Calculated properties

1. TiIrAgCu in F-43m: r²SCAN+SOC average DOS within approximately ±0.2 eV of the Fermi level 0.618 states/eV per atom, mean Fermi velocity ⟨v_F⟩ 3.966 10⁵ m/s
2. HfTi2S5Se in P3m1, No. 156, in the HfZr2S5Se lattice: rVV10 lowest optical phonon frequency at Γ (imaginary shown as negative) -95.41 cm^-1
3. ScZn3AlO6 in R3m: DFT-PBEsol average volume per atom 11.1 Å3/atom
4. Sr5MgSe4S2 in C2/m, No. 12: PET-MAD-S 1.6 (machine-learned potential) θ_D from elastic constants 299.7 K
5. Au2ZnGeTe4 in I-42m, No. 121: DFT-PBEsol single-crystal elastic constant C33 66.62 GPa, single-crystal elastic constant C44 24.57 GPa, Poisson's ratio (Voigt–Reuss–Hill average) 0.365, longitudinal sound velocity v_l (polycrystalline) 3.211 km/s, transverse sound velocity v_t of the polycrystalline aggregate 1.481 km/s, θ_D from elastic constants 160.8 K
6. CaZr2Ir2 in I4/mmm, No. 139, (001) biaxial strain, ε = -3%: DFT-r2SCAN average DOS within approximately ±0.2 eV of the Fermi level 0.630 states/eV per atom, E_strain 21.59 meV per atom, average in-plane stress (σ_xx + σ_yy)/2 (tensile > 0) -5.423 GPa
7. InGa2AsSb2 in P3m1, No. 156, biaxially strained by -4.5% in the (10-10) plane, cell otherwise fixed: DFT-PBEsol average DOS within approximately ±0.2 eV of the Fermi level 0.072 states/eV per atom, E_strain 49.50 meV per atom, average in-plane stress (σ_xx + σ_yy)/2 (tensile > 0) -6.776 GPa
8. ordered In0.6Al0.4P in I-4m2, No. 119, (001) biaxial strain, ε = -1%: PET-OMat-S (machine-learned potential) average volume per atom 23.8 Å3/atom
9. TiMoGeC3 in P3m1, No. 156, (0001) biaxial strain, ε = +0.8%: DFT-r2SCAN (remark: without LO-TO splitting) top zone-centre optical mode 748 cm^-1
10. MgCd3SeTe3 in Pmm2, +2% uniaxial strain along [010]: DFT-PBEsol (remark: doubtful) orientationally averaged electronic relative permittivity ε_r,∞ 7.825, directionally averaged long-wavelength refractive index 2.797
11. ZrTaSnSe6 in P3m1, No. 156: SCAN+rVV10 calculated E_g 0.00 eV
12. ordered Sr0.5Ca0.5Ag2 in Cm, No. 8: DFT-r2SCAN calculated density 6.369 g/cm³, mean NN distance 2.932 Å, average distance d_avg from Ca to the 16 nearest atoms 3.507 Å, average distance d_avg from Sr to the 16 nearest atoms 3.517 Å